DFT results

Within Slack's formula on r²SCAN's elastic constants, Zr15WO32 in I-42m is found to have a lattice thermal conductivity at 300 K by Slack's formula of 2.1 W/(m K).